Crystal; Space group; System; Functional; Remark; Result
GaTa4Te4Se4; #216; -; DFT (PBEsol); doubtful: the average over energy may be far from the value at the Fermi level itself, and can even change the other way; near-Fermi-level density of states (DOS, window half-width ≈ 0.4 eV) 0.585 states/eV per atom
ZrHfS2Se2; -; two-dimensional structure, in-plane εxx = εyy = +2%; DFT (PBE); -; "avg. NN distance rNN 2.613 Å; vertical height h between the lowest and highest atoms 2.962 Å; shortest Se–neighbor distance in the first coordination shell 2.702 Å; longest Se bond length in the first coordination shell 2.730 Å"
Sr2HfZrO6; I4/m; -; hybrid DFT (HSE06); -; calculated min. direct gap 5.571 eV
Zr2LaNaO6; #123; -; DFT (PBE); doubtful; harmonic mean of the directional hole effective masses 1.472 m₀
NbTaAg2O6; #8; -; MACE-MPA-0 (machine-learned potential); doubtful; "polycrystalline shear modulus in the Voigt-Reuss-Hill approximation 40.79 GPa; Hill Young's modulus EH 111.1 GPa; ν (Hill average) 0.362; longitudinal wave velocity of the polycrystalline aggregate 5.045 km s⁻¹; transverse wave speed cT in a polycrystalline solid 2.346 km s⁻¹; Debye temperature derived from elastic moduli 333.5 K"
ordered Ta0.4Nb0.6N; #166; at 20 gigapascals; PW91; -; calculated energy band gap 0.0 eV
SnHgAu2; #187; at 2 gigapascals; DFT (PBEsol); -; near-Fermi-level density of states (DOS, window half-width ≈ 0.4 eV) 0.345 states/eV per atom
Al2NP; #160; +1% uniaxial deformation along [11-20], cell otherwise fixed; PBE+D3(BJ); -; min. optical phonon freq. at Γ (imag. as negative) 150.2 cm-1